{"formula": "Mn6IrNiN2", "sg": "P4/mmm", "xc": "DFT (LDA)", "volume per atom [Å^3/atom]": 9.8}
{"formula": "SiO2", "sg": "P6322", "case": "at 4 GPa", "xc": "DFT-PBE", "theoretical band-gap energy [eV]": 5.59, "expt.": "SiO2 (amorphous, fused silica) at ambient pressure: band gap 9.0 eV (298 K)"}
{"formula": "bismuth indium hydride (BiInH6)", "sg": "P4/mmm", "case": "P4/mmm ordered phase, 33% dissimilar pairs", "xc": "DFT-PBE", "remark": "doubtful: it includes the strain energy of another functional's geometry", "energy per atom referenced to the Fm-3m atomic arrangement [meV per atom]": 9.298}
{"formula": "MoSeTe", "sg": "P-6m2", "xc": "PBE+D3(BJ)", "remark": "doubtful", "CBM effective mass [m₀]": 0.73}
{"formula": "tantalum arsenide", "sg": "I41md", "xc": "SCAN", "volume per atom [Å^3/atom]": 17.0}
{"formula": "skutterudite iron triantimonide", "case": "+4.5% shear, axes [110] and [001]", "xc": "MACE-MPA-0 (machine-learned potential)", "strain energy per atom [meV per atom]": 5.790, "σ_shear [GPa]": 1.710}
{"formula": "barium lead tin sulfide (BaPbSn2S4)", "sg": "C2/m", "case": "+0.5% (010) biaxial strain", "xc": "PBEsol0", "theoretical band-gap energy [eV]": 1.92}
{"formula": "PtAgCu2", "sg": "P2", "xc": "MACE-MPA-0 (machine-learned potential)", "volume per atom [Å^3/atom]": 14.5}